[GFN1-xTB (tight binding)] ordered Sn0.5Ge0.5 [P6_3mc], at 6 GPa: relative enthalpy ΔH (vs. zincblende) = 19.38 meV atom⁻¹
[PET-OMat-S (machine-learned potential)] ordered Si0.5Ge0.5 [P6_3/mmc], at 4 GPa: relative enthalpy ΔH (vs. zincblende) = 276.8 meV atom⁻¹